First-principles data

According to PBEsol + defect scattering theory, C substituting for Si in tetragonal WSi<sub>2</sub> (tungsten silicide) (space group #139) (remark: not checked against measurements; only the initial slope, as a whole at.% may add far less) has an average residual resistivity per at.% over crystal directions, dilute limit of 6.39 μΩ cm per at.%.
At the transition-state theory on r²SCAN+rVV10 level, the reaction Ru(EtCp)2 → C14H17Ru* + H* (by C-H scission; Ru(EtCp)2 = bis(ethylcyclopentadienyl)ruthenium) at a full inhibitor layer of methanethiol (bound by MeSH → CH3S* + ½ H2; 6.1 per nm²), less one molecule per cell, on bare copper(111) (cell footprint 1.48 nm², gas pressure set to 10 Pa) (remark: not checked against measurements; an unconfirmed saddle; the inhibitors move aside, over an unknown barrier; with estimated vibrations) shows an Arrhenius activation energy E<sub>a</sub> with the adsorbed state as initial state, T = 250 °C of 1.55 eV, a lg(A/s⁻¹) for the forward reaction of the adsorbed reactant, T = 250 °C of 13.9, a common logarithm of the forward reaction rate coefficient (per second, from the adsorbed state) at 250 °C of -1.1, a log10 of the reverse rate constant in s⁻¹ at 250 °C of 6.5 and a log10 of the reactive sticking probability at 250 °C of -11.7.